Calculated properties

formula  symmetry  theory  result
intermetallic Co2Pt  Immm  DFT-r2SCAN  optical reflectivity R at 450 nm 62 %; optical reflectivity R at 550 nm 65 %; optical reflectivity R at 633 nm 63 %; optical reflectivity R at 650 nm 65 %
Sc3ZrSn2  Cmmm  DFT-r2SCAN  imaginary part of the interband dielectric function at 0.5 eV 39; imaginary part of the interband dielectric function at 0.75 eV 32; imaginary part of the interband dielectric function at 1 eV 32; imaginary part of the interband dielectric function at 1.25 eV 25; imaginary part of the interband dielectric function at 1.5 eV 22; imaginary part of the interband dielectric function at 2 eV 18
intermetallic CaMg9Zn2  I41/amd  DFT-r2SCAN  principal EFG component Vzz at the Ca site -0.68 ×10²¹ V/m²; calcium electric field gradient (EFG) asymmetry parameter 0.00; absolute value of the nuclear quadrupole coupling constant of calcium 0.670 MHz; highest NQR transition frequency for Ca 0.144 MHz; principal EFG component Vzz at the Zn site -2.63 ×10²¹ V/m²; zinc electric field gradient (EFG) asymmetry parameter 0.93
Sc2Mg2Ir4B (scandium magnesium iridium boride)  I4/mmm  DFT-r2SCAN  λ_dip (reflectance) 470 nm; dip reflectivity R_dip 45 %